DFT results

| formula | symmetry | system | functional | remark | result |
|---|---|---|---|---|---|
| O interstitial in 3:1:2 (In:Ga:Zn) amorphous In-Ga-Zn oxide | - | - | DD-PBE0 | a learned potential made the glass; not checked against measurements, and a related check on crystals missed | σ[ε(0/-2) − E_V] over sites 0.14 eV |
| N on O's site near the interface of SiO2 on Si(001) | - | 0.3 Å into Si from interface 2, 2-fold Si-coordinated site | HISS | one site in one model; includes a wider rearrangement of the stack; its depth differs with its charge; the same calculation in HSE06 missed its lab check | (+1/0) charge transition level above the Si VBM 0.33 eV |
| Ge dangling bond with two Ge and one O back bonds near the Ge(001)/SiO2 interface | - | 0.6 Å into the Ge from interface 1, total charge 0, reaction: Ge• + HF → Ge-F + H | HISS | one path at one site in one model; not checked against measurements | total-energy change from separated reactants to separated products 0.93 eV |
| Al3Hf | I4/mmm, no. 139 | suspended (101)-oriented film, 0.45 nm in thickness,, tI8 D0₂₂ lattice, 5-layer slab cut 0.90 Å above the next Al layer, Al termination top and bottom, at 300 K, current parallel to [010] | PBEsol on rescaled r2SCAN geometries | not checked against measurements | width-normalized ballistic conductance at ΔE_F = -0.2 eV 3.24 G₀/nm; width-normalized ballistic conductance at ΔE_F = -0.1 eV 3.57 G₀/nm; width-normalized ballistic conductance at ΔE_F = +0.1 eV 5.51 G₀/nm; width-normalized ballistic conductance at ΔE_F = +0.2 eV 5.56 G₀/nm |